Calculated properties

1. filled skutterudite LaOs4P12 (Im-3): DFT-r2SCAN elastic constant (C11) 345 GPa, elastic constant (C12) 107 GPa, elastic constant (C44) 122 GPa
2. NbVIr2Ge2 (Pm): DFT-r2SCAN elastic constant (C44) 94.2 GPa, elastic constant (C55) 94.9 GPa, elastic constant (C66) 58.2 GPa, elastic constant (C15) 0.2 GPa, elastic constant (C25) 0.0 GPa, elastic constant (C35) -0.2 GPa